MgPd2Ag (space group P4/mmm)
functional: AM05
elastic stiffness constant C13: 124.6 GPa
elastic stiffness constant C33: 150.3 GPa
elastic stiffness constant C44: 84.24 GPa
Poisson's ratio from the Hill-averaged bulk and shear moduli: 0.348
longitudinal sound velocity vl (polycrystalline): 4.505 km/s
vt (polycrystal): 2.177 km/s

MoPt3 (space group R-3m)
functional: HISS
elastic stiffness constant C13: 168.3 GPa
elastic stiffness constant C33: 473.6 GPa
elastic stiffness constant C44: 70.83 GPa
Poisson's ratio from the Hill-averaged bulk and shear moduli: 0.383
longitudinal sound velocity vl (polycrystalline): 4.532 km/s
vt (polycrystal): 1.972 km/s

CdSc2O4 (space group P-42m)
functional: PBEsol
elastic stiffness constant C13: 63.29 GPa
elastic stiffness constant C33: 84.34 GPa
elastic stiffness constant C44: 27.66 GPa
Poisson's ratio from the Hill-averaged bulk and shear moduli: 0.369

YHfPt2 (space group P4/mmm)
functional: r2SCAN
elastic stiffness constant C13: 113.5 GPa
elastic stiffness constant C33: 217.6 GPa
elastic stiffness constant C44: 28.48 GPa
Poisson's ratio from the Hill-averaged bulk and shear moduli: 0.376
longitudinal sound velocity vl (polycrystalline): 3.774 km/s
vt (polycrystal): 1.683 km/s

Sr2TeI2 (space group R-3m)
functional: BEEF-vdW
elastic stiffness constant C13: 6.49 GPa
elastic stiffness constant C33: 15.71 GPa
elastic stiffness constant C44: 3.94 GPa
Poisson's ratio from the Hill-averaged bulk and shear moduli: 0.275

Sc2InS (space group R-3m)
functional: HSE06
elastic stiffness constant C13: 62.80 GPa
elastic stiffness constant C33: 143.1 GPa
elastic stiffness constant C44: 61.16 GPa
Poisson's ratio from the Hill-averaged bulk and shear moduli: 0.251
longitudinal sound velocity vl (polycrystalline): 5.583 km/s
vt (polycrystal): 3.220 km/s

Fe6CoSi7 (space group P4/mmm)
functional: PBEsol
elastic stiffness constant C13: 177.9 GPa
elastic stiffness constant C33: 354.9 GPa
elastic stiffness constant C44: 99.41 GPa
largest on-site spin moment: 0.514 μB
Poisson's ratio from the Hill-averaged bulk and shear moduli: 0.314
longitudinal sound velocity vl (polycrystalline): 7.579 km/s

Sr2IrH5 (space group I4mm)
functional: r2SCAN
elastic stiffness constant C13: 24.27 GPa
elastic stiffness constant C33: 96.75 GPa
elastic stiffness constant C44: 27.62 GPa
Poisson's ratio from the Hill-averaged bulk and shear moduli: 0.232
longitudinal sound velocity vl (polycrystalline): 3.973 km/s
vt (polycrystal): 2.346 km/s

WS2 (space group R-3m)
functional: GFN1-xTB (tight binding)
elastic stiffness constant C13: 19.33 GPa
elastic stiffness constant C33: 95.02 GPa
elastic stiffness constant C44: 14.89 GPa
Poisson's ratio from the Hill-averaged bulk and shear moduli: 0.240

CaCu2Zn3O6 (space group P31m)
functional: r2SCAN
elastic stiffness constant C13: 108.7 GPa
elastic stiffness constant C33: 199.9 GPa
elastic stiffness constant C44: 7.16 GPa
largest on-site spin moment: 0.630 μB
Poisson's ratio from the Hill-averaged bulk and shear moduli: 0.444
longitudinal sound velocity vl (polycrystalline): 5.472 km/s

CeRuSbO (space group P4/nmm), on the lattice of CeRuAsO
functional: PBEsol
elastic stiffness constant C13: 143.6 GPa
elastic stiffness constant C33: 163.7 GPa
elastic stiffness constant C44: 85.75 GPa
largest on-site spin moment: 0.402 μB
Poisson's ratio from the Hill-averaged bulk and shear moduli: 0.330
longitudinal sound velocity vl (polycrystalline): 5.101 km/s

Pt2RhCo4Ni (space group P4/mmm)
functional: rVV10
elastic stiffness constant C13: 155.3 GPa
elastic stiffness constant C33: 288.4 GPa
elastic stiffness constant C44: 125.4 GPa
largest on-site spin moment: 1.856 μB
MAE (positive for easy axis): 0.655 meV/atom
magnetocrystalline anisotropy energy per unit volume (positive values favor an easy axis): 8.067 MJ/m³

GaBN2 (space group R3m)
functional: PBEsol
elastic stiffness constant C13: 113.1 GPa
elastic stiffness constant C33: 660.7 GPa
elastic stiffness constant C44: 132.2 GPa
Poisson's ratio from the Hill-averaged bulk and shear moduli: 0.269
empirical-model Hv: 20.29 GPa
longitudinal sound velocity vl (polycrystalline): 8.983 km/s

SrPbO2 (space group P-3m1)
functional: PBEsol
elastic stiffness constant C13: 53.29 GPa
elastic stiffness constant C33: 209.4 GPa
elastic stiffness constant C44: 30.66 GPa
Poisson's ratio from the Hill-averaged bulk and shear moduli: 0.366
longitudinal sound velocity vl (polycrystalline): 4.011 km/s
vt (polycrystal): 1.841 km/s

Y2Mn3RuSi4 (space group P-4m2)
functional: PBEsol
elastic stiffness constant C13: 100.5 GPa
elastic stiffness constant C33: 246.2 GPa
elastic stiffness constant C44: 97.39 GPa
largest on-site spin moment: 2.364 μB
Poisson's ratio from the Hill-averaged bulk and shear moduli: 0.270
longitudinal sound velocity vl (polycrystalline): 6.573 km/s

PtPdCuGa (space group P4mm)
functional: r2SCAN
elastic stiffness constant C13: 171.1 GPa
elastic stiffness constant C33: 204.2 GPa
elastic stiffness constant C44: 82.18 GPa
Poisson's ratio from the Hill-averaged bulk and shear moduli: 0.367
longitudinal sound velocity vl (polycrystalline): 4.457 km/s
vt (polycrystal): 2.042 km/s

MnCr3Ga4 (space group P4/mmm)
functional: PBEsol
elastic stiffness constant C13: 115.7 GPa
elastic stiffness constant C33: 202.7 GPa
elastic stiffness constant C44: 88.57 GPa
largest on-site spin moment: 2.463 μB
Poisson's ratio from the Hill-averaged bulk and shear moduli: 0.363

W2MnPtNi2 (space group P4mm)
functional: r2SCAN
remark: not the ground state
elastic stiffness constant C13: 172.2 GPa
elastic stiffness constant C33: 330.2 GPa
elastic stiffness constant C44: 122.4 GPa
largest on-site spin moment: 3.781 μB
Poisson's ratio from the Hill-averaged bulk and shear moduli: 0.333
longitudinal sound velocity vl (polycrystalline): 4.899 km/s

KSbF6 (space group R-3)
functional: HSE06
elastic stiffness constant C13: 6.08 GPa
elastic stiffness constant C33: 19.56 GPa
elastic stiffness constant C44: 6.15 GPa
Poisson's ratio from the Hill-averaged bulk and shear moduli: 0.323
longitudinal sound velocity vl (polycrystalline): 2.280 km/s
vt (polycrystal): 1.167 km/s

IrPb (space group P63/mmc)
functional: r2SCAN
elastic stiffness constant C13: 123.9 GPa
elastic stiffness constant C33: 241.2 GPa
elastic stiffness constant C44: 82.02 GPa
Poisson's ratio from the Hill-averaged bulk and shear moduli: 0.343
longitudinal sound velocity vl (polycrystalline): 3.650 km/s
vt (polycrystal): 1.786 km/s

Hf2TaRu (space group P4/mmm)
functional: PBEsol
elastic stiffness constant C13: 130.0 GPa
elastic stiffness constant C33: 236.3 GPa
elastic stiffness constant C44: 91.04 GPa
Poisson's ratio from the Hill-averaged bulk and shear moduli: 0.303
longitudinal sound velocity vl (polycrystalline): 4.372 km/s
vt (polycrystal): 2.326 km/s

Pd2CuIn (space group P4/mmm)
functional: r2SCAN
elastic stiffness constant C13: 132.0 GPa
elastic stiffness constant C33: 197.3 GPa
elastic stiffness constant C44: 78.35 GPa
Poisson's ratio from the Hill-averaged bulk and shear moduli: 0.334
longitudinal sound velocity vl (polycrystalline): 4.634 km/s
vt (polycrystal): 2.314 km/s

Sr2NiO3F (space group P4/nmm)
functional: PBEsol
elastic stiffness constant C13: 72.15 GPa
elastic stiffness constant C33: 178.2 GPa
elastic stiffness constant C44: 43.08 GPa
largest on-site spin moment: 0.639 μB
Poisson's ratio from the Hill-averaged bulk and shear moduli: 0.295
longitudinal sound velocity vl (polycrystalline): 5.830 km/s

Ce2CoNiN (space group P4/mmm)
functional: PBEsol
elastic stiffness constant C13: 81.73 GPa
elastic stiffness constant C33: 299.4 GPa
elastic stiffness constant C44: 9.86 GPa
largest on-site spin moment: 0.591 μB
Poisson's ratio from the Hill-averaged bulk and shear moduli: 0.393

ScB4As5 (space group I-4)
functional: GFN1-xTB (tight binding)
elastic stiffness constant C13: 116.8 GPa
elastic stiffness constant C33: 242.2 GPa
elastic stiffness constant C44: 27.01 GPa
Poisson's ratio from the Hill-averaged bulk and shear moduli: 0.396
longitudinal sound velocity vl (polycrystalline): 5.719 km/s
vt (polycrystal): 2.371 km/s

LiAgSc2Se4 (space group I-4)
functional: PBEsol
elastic stiffness constant C13: 38.65 GPa
elastic stiffness constant C33: 50.21 GPa
elastic stiffness constant C44: 10.14 GPa
Poisson's ratio from the Hill-averaged bulk and shear moduli: 0.414
longitudinal sound velocity vl (polycrystalline): 3.506 km/s
vt (polycrystal): 1.344 km/s

HfIr (space group P4/mmm), in the unit cell of NbIr
functional: LDA
elastic stiffness constant C13: 293.9 GPa
elastic stiffness constant C33: 433.1 GPa
elastic stiffness constant C44: 77.60 GPa
Poisson's ratio from the Hill-averaged bulk and shear moduli: 0.406
longitudinal sound velocity vl (polycrystalline): 4.520 km/s
vt (polycrystal): 1.799 km/s

NbC (niobium carbide) (space group P-6m2)
functional: HSE06
elastic stiffness constant C13: 136.3 GPa
elastic stiffness constant C33: 775.2 GPa
elastic stiffness constant C44: 34.11 GPa
Poisson's ratio from the Hill-averaged bulk and shear moduli: 0.347
observed: NbC (fcc, Fm-3m): Poisson's ratio = 0.21

delafossite AgScO2 (space group R-3m)
functional: PBEsol
elastic stiffness constant C13: 90.93 GPa
elastic stiffness constant C33: 356.3 GPa
elastic stiffness constant C44: 12.35 GPa
Poisson's ratio from the Hill-averaged bulk and shear moduli: 0.369

Li4TiS4 (space group I-42m)
functional: r2SCAN
elastic stiffness constant C13: 17.37 GPa
elastic stiffness constant C33: 33.71 GPa
elastic stiffness constant C44: 13.03 GPa
Poisson's ratio from the Hill-averaged bulk and shear moduli: 0.268
longitudinal sound velocity vl (polycrystalline): 5.072 km/s
vt (polycrystal): 2.854 km/s

CsLaOTe (space group R3m)
functional: PBEsol
elastic stiffness constant C13: 16.73 GPa
elastic stiffness constant C33: 61.27 GPa
elastic stiffness constant C44: 10.24 GPa
Poisson's ratio from the Hill-averaged bulk and shear moduli: 0.319
longitudinal sound velocity vl (polycrystalline): 3.195 km/s
vt (polycrystal): 1.648 km/s

ordered Mg0.8Zn0.2S (space group R-3m)
functional: PBEsol
elastic stiffness constant C13: 46.02 GPa
elastic stiffness constant C33: 155.9 GPa
elastic stiffness constant C44: 50.44 GPa
median photon energy of the optical transitions: 6.145 eV
Poisson's ratio from the Hill-averaged bulk and shear moduli: 0.241
longitudinal sound velocity vl (polycrystalline): 6.946 km/s